Simulation summary

compound	system	method	remark	result
hydrogen-terminated silicon (110) with one Si-H bond per top-layer atom	etch step (*Si)(*SiH)2SiF + HF(g) + HF(g) → (*SiH)2SiF2 + *SiH + HF(g) (HF breaking the Si-Si back bond, with a second HF as the proton's relay), computational cell spanning 1.25 nm² in the surface plane	r²SCAN+rVV10	its k-points omit Γ, so the gap may be too wide	highest occupied level of the slab (before the step, relative to vacuum) -5.45 eV; lowest unoccupied level of the slab (before the step, relative to vacuum) -3.37 eV; highest occupied level of the slab (after the step, with any gaseous product gone, relative to vacuum) -5.69 eV; lowest unoccupied level of the slab (after the step, with any gaseous product gone, relative to vacuum) -3.58 eV
α-cristobalite SiO2(101) with 4.9 single silanols per nm²	reaction O-AlMe2* + OH → O-AlMe(OH)* + Me (ligand's substitution by a radical; following O-H* + AlMe3 → O-AlMe2* + CH4; the grafted Al is bonded to one O and one OH of the surface), 1.63 nm² cell	r²SCAN+rVV10	-	highest occupied level of the slab (after the step, with any gaseous product gone, relative to vacuum) -7.32 eV; lowest unoccupied level of the slab (after the step, with any gaseous product gone, relative to vacuum) -1.45 eV; change in the cell's outward dipole (after the step, with any gaseous product gone, from the surface before the step) 0.18 e Å
Ge(100)-(2×1), with one H on each dimer atom	etch step (*Ge)2(*GeH)GeH + HCl(g) → (*Ge)2GeHCl + *GeH2 (HCl breaking the Ge-Ge dimer bond), 1.28 nm² cell	r²SCAN+rVV10	its k-points omit Γ, so the gap may be too wide	highest occupied level of the slab (before the step, relative to vacuum) -4.92 eV; lowest unoccupied level of the slab (before the step, relative to vacuum) -3.54 eV
β-Si3N4(0001) with 6.0 NH2 and 6.0 NH per nm²	etch step (*N)ZrF3 + H2O(g) → *NH + ZrF3(OH)(g) (H2O breaking the last Zr-N back bond; once the site has reacted with 2 HF; Zr in place of the reacting Si atom; the site also has a dative bond to *NH2), 1.50 nm² cell	r²SCAN+rVV10	-	highest occupied level of the slab (before the step, relative to vacuum) -5.08 eV; lowest unoccupied level of the slab (before the step, relative to vacuum) -1.20 eV; highest occupied level of the slab (after the step, with any gaseous product gone, relative to vacuum) -4.27 eV; lowest unoccupied level of the slab (after the step, with any gaseous product gone, relative to vacuum) -0.55 eV
InP(110) (clean surface)	reaction Al(CH3)3(g) → Al(CH3)2* + CH3* (dissociative adsorption; Al(CH3)2 goes to the P atom and CH3 to the In atom) at two bonded surface atoms (bare In and bare P), calculated in a cell of 1.47 square nanometers	r²SCAN+rVV10	its k-points omit Γ, so the gap may be too wide	highest occupied level of the slab (before the step, relative to vacuum) -5.61 eV; lowest unoccupied level of the slab (before the step, relative to vacuum) -3.66 eV
hydroxylated monoclinic HfO2(-111), with 2.3 terminal OH and 2.3 bridging OH per nm², after replacing 4.6 OH per nm² by Cl	1.31 nm² cell	r²SCAN+rVV10	-	highest occupied level of the slab (relative to vacuum) -7.57 eV; lowest unoccupied level of the slab (relative to vacuum) -3.18 eV
alpha-Al₂O₃ (0001) after chlorination, with 5.1 singly coordinated Cl and 5.1 bridging OH per nm²	etch step *AlCl + *OH + HF(g) + HF(g) → *AlCl-F + HF(g) + H2O(g) (HF turning OH into H2O, with a second HF as the proton's relay), computational cell spanning 1.37 nm² in the surface plane	r²SCAN+rVV10	-	highest occupied level of the slab (before the step, relative to vacuum) -8.77 eV; lowest unoccupied level of the slab (before the step, relative to vacuum) -2.81 eV; change in the cell's outward dipole (at the transition state, from the surface before the step) -0.07 e Å
4H-SiC(000-1) with hydrogen surface termination	reaction SiH3(g) + H* → SiH4(g) (abstraction by a radical) at a surface C atom, calculated in a cell of 0.98 square nanometers	r²SCAN+rVV10	its k-points omit Γ, so the gap may be too wide	highest occupied level of the slab (before the step, relative to vacuum) -4.18 eV; lowest unoccupied level of the slab (before the step, relative to vacuum) -0.94 eV; highest occupied level of the slab (after the step, with any gaseous product gone, relative to vacuum) -4.28 eV
amorphous TiO2 with 4.1 OH per nm²	full inhibitor layer of (dimethylamino)trimethylsilane (bound by SiMe3(NMe2) + H* → SiC3H9* + C2H7N), 1.46 nm² cell, 3.4 molecules per nm²	r²SCAN+rVV10	one patch of a glass that a learned potential made	highest occupied level of the slab (relative to vacuum) -6.63 eV; lowest unoccupied level of the slab (relative to vacuum) -3.60 eV